PBEsol on HSE06 geometries run on sapphire (Al₂O₃), iron atom occupying an aluminum lattice site (Fe_Al), charge +1, spin 1, about C1 symmetry, nucleus: Al with 6 O at 1.84 to 1.99 Å, 2.81 Å from the atom with the most spin (remark: the isotropic part lacks core polarization) finished: a_iso(²⁷Al) = 7.00 MHz, ²⁷Al anisotropic hyperfine constant b (A∥ = a + 2b) = 1.19 MHz
DD-PBE0 on HSE06 geometries run on wurtzite AlN (P6₃mc), aluminum on the nitrogen site (Al_N), charge -1, spin 1/2, about Cs symmetry, nucleus: Al with 4 N at 1.86 to 1.90 Å, 4.84 Å from the atom with the most spin, mean of 2 alike (remark: rough, as it's sensitive to the k-mesh; the isotropic part lacks core polarization) finished: a_iso(²⁷Al) = 10.8 MHz, ²⁷Al anisotropic hyperfine constant b (A∥ = a + 2b) = 1.73 MHz